First-principles data

* R-3c Ga2O3(0001) on Fd-3m Si(111): r2SCAN+rVV10 with HSE06 band edges valence offset (film less substrate) -4.12 eV, conduction offset (film less substrate) -0.598 eV [experimental value: the interface of Si with Ga2O3 (amorphous): valence band offset = 3.5 eV (Si's edge is the higher, amorphous Ga2O3, by PLD, XPS Kraut method), conduction band offset = 0.2 eV (Ga2O3's edge is the higher, amorphous Ga2O3, by PLD, XPS Kraut method)]
* orthorhombic SrBi₂Ta₂O₉ (110)/tetragonal CuInSe₂ (101) interface: r2SCAN+rVV10 with HSE06 band edges valence offset (film less substrate) -2.37 eV, conduction offset (film less substrate) 0.629 eV
* rhombohedral NaScO₂ (0001)/rhombohedral YOF (0001) interface: r2SCAN+rVV10 with HSE06 band edges valence offset (film less substrate) 3.86 eV, conduction offset (film less substrate) 2.99 eV
* cubic Rb₂O (111)/hexagonal MoTe₂ (0001) interface: r2SCAN+rVV10 with HSE06 band edges valence offset (film less substrate) 0.275 eV, conduction offset (film less substrate) 1.81 eV
* Fm-3m MgS(100) on I-43d Sc4C3(100): r2SCAN+rVV10 with HSE06 band edges valence offset (film less substrate) -2.66 eV, conduction offset (film less substrate) 0.207 eV
* cubic HfPdSn (110)/rhombohedral TlSbTe₂ (101̄4) interface: r2SCAN+rVV10 with HSE06 band edges valence offset (film less substrate) -0.294 eV, conduction offset (film less substrate) 0.176 eV
* orthorhombic ThS₂ (100)/tetragonal BaTiO₃ (100) interface, lattice match 2: r2SCAN+rVV10 with HSE06 band edges valence offset (film less substrate) 2.18 eV, conduction offset (film less substrate) 0.539 eV
* I-42m Cu2ZnGeS4(001) on P2/c YTaO4(001): r2SCAN+rVV10 with HSE06 band edges valence offset (film less substrate) 3.46 eV, conduction offset (film less substrate) -0.516 eV
* monoclinic V₂O₅ (001)/monoclinic As₂Te₃ (001) interface: r2SCAN+rVV10 with HSE06 band edges valence offset (film less substrate) -2.39 eV, conduction offset (film less substrate) -0.224 eV
* tetragonal CaHI (001)/tetragonal CuInSe₂ (110) interface: r2SCAN+rVV10 with HSE06 band edges valence offset (film less substrate) -1.34 eV, conduction offset (film less substrate) 1.83 eV
* Pnma Ca2Sn(100) on C2/c Lu2SiO5(11-1): r2SCAN+rVV10 with HSE06 band edges valence offset (film less substrate) 5.16 eV, conduction offset (film less substrate) -0.981 eV
* tetragonal CdSnP₂ (101)/hexagonal WSe₂ (0001) interface: r2SCAN+rVV10 with HSE06 band edges valence offset (film less substrate) 0.304 eV, conduction offset (film less substrate) 0.0876 eV